First-principles data

* CrB-type yttrium monosilicide: r²SCAN + Boltzmann transport (remark: this method missed its lab check) electron mean free path in the a direction at 295 K, as the ρλ product over the electron-phonon resistivity 8.24 nm, λb at 295 K, electron mean free path from (ρλ)_b/ρph,b 9.01 nm, electron mean free path λ along c at 295 K, from the ρλ product and the phonon-limited resistivity 6.99 nm, λe along a (current-weighted, T = 295 K) 8.27 nm, λe along b (current-weighted, T = 295 K) 9.28 nm, c-axis electron mean free path at 295 K (current-weighted average) 7.76 nm
* Heusler Ga₂LiRh: PBEsol + Boltzmann transport (remark: the same calculation in r2SCAN missed its lab check) electron mean free path λ at 295 K, from the ρλ product and the phonon-limited resistivity 4.95 nm, current-weighted electron MFP at 295 K 5.23 nm
* Au₃Cd (Pm-3m): r²SCAN + spin-orbit coupling + Boltzmann transport (remark: the same calculation in r2SCAN missed its lab check) electron mean free path λ at 295 K, from the ρλ product and the phonon-limited resistivity 11.9 nm, current-weighted electron MFP at 295 K 12.4 nm
* Zr₂Si (dizirconium silicide) (I4/mcm): r²SCAN + spin-orbit coupling + Boltzmann transport (remark: the same calculation in r2SCAN missed its lab check) electron mean free path in the a direction at 295 K, as the ρλ product over the electron-phonon resistivity 9.23 nm, electron mean free path λ along c at 295 K, from the ρλ product and the phonon-limited resistivity 9.80 nm, λe along a (current-weighted, T = 295 K) 9.85 nm, c-axis electron mean free path at 295 K (current-weighted average) 10.9 nm
* InLuPd (P-62m): RPBE + Boltzmann transport (remark: the same calculation in r2SCAN missed its lab check) electron mean free path in the a direction at 295 K, as the ρλ product over the electron-phonon resistivity 3.81 nm, electron mean free path λ along c at 295 K, from the ρλ product and the phonon-limited resistivity 3.79 nm, λe along a (current-weighted, T = 295 K) 4.95 nm, c-axis electron mean free path at 295 K (current-weighted average) 4.47 nm
* Ni2In3 (P-3m1): RPBE + Boltzmann transport (remark: the same calculation in r2SCAN missed its lab check) electron mean free path in the a direction at 295 K, as the ρλ product over the electron-phonon resistivity 16.0 nm, electron mean free path λ along c at 295 K, from the ρλ product and the phonon-limited resistivity 16.3 nm, λe along a (current-weighted, T = 295 K) 17.1 nm, c-axis electron mean free path at 295 K (current-weighted average) 17.4 nm
* Au₂Ga₂In (P6₃/mmc): r²SCAN + spin-orbit coupling + Boltzmann transport (remark: the same calculation in r2SCAN missed its lab check) electron mean free path in the a direction at 295 K, as the ρλ product over the electron-phonon resistivity 10.3 nm, electron mean free path λ along c at 295 K, from the ρλ product and the phonon-limited resistivity 8.63 nm, λe along a (current-weighted, T = 295 K) 11.0 nm, c-axis electron mean free path at 295 K (current-weighted average) 9.87 nm
* ScNi2Si2 (I4/mmm): r²SCAN + Boltzmann transport (remark: this method missed its lab check) electron mean free path in the a direction at 295 K, as the ρλ product over the electron-phonon resistivity 5.46 nm, electron mean free path λ along c at 295 K, from the ρλ product and the phonon-limited resistivity 6.03 nm, λe along a (current-weighted, T = 295 K) 6.41 nm, c-axis electron mean free path at 295 K (current-weighted average) 6.96 nm
* Cu3Au-type Ir₃Zr: RPBE + Boltzmann transport (remark: the same calculation in r2SCAN missed its lab check) electron mean free path λ at 295 K, from the ρλ product and the phonon-limited resistivity 7.48 nm, current-weighted electron MFP at 295 K 9.70 nm
* Al₃Ru₂ (I4/mmm): r²SCAN + spin-orbit coupling + Boltzmann transport (remark: the same calculation in r2SCAN missed its lab check) electron mean free path in the a direction at 295 K, as the ρλ product over the electron-phonon resistivity 20.9 nm, electron mean free path λ along c at 295 K, from the ρλ product and the phonon-limited resistivity 14.8 nm, λe along a (current-weighted, T = 295 K) 25.2 nm, c-axis electron mean free path at 295 K (current-weighted average) 14.9 nm
* GaLi₂Rh (F-43m): PBEsol + Boltzmann transport (remark: the same calculation in r2SCAN missed its lab check) electron mean free path λ at 295 K, from the ρλ product and the phonon-limited resistivity 12.2 nm, current-weighted electron MFP at 295 K 12.7 nm
* theta-CuAl2 (I4/mcm): RPBE + Boltzmann transport (remark: the same calculation in r2SCAN missed its lab check) electron mean free path in the a direction at 295 K, as the ρλ product over the electron-phonon resistivity 14.5 nm, electron mean free path λ along c at 295 K, from the ρλ product and the phonon-limited resistivity 12.2 nm, λe along a (current-weighted, T = 295 K) 15.6 nm, c-axis electron mean free path at 295 K (current-weighted average) 13.5 nm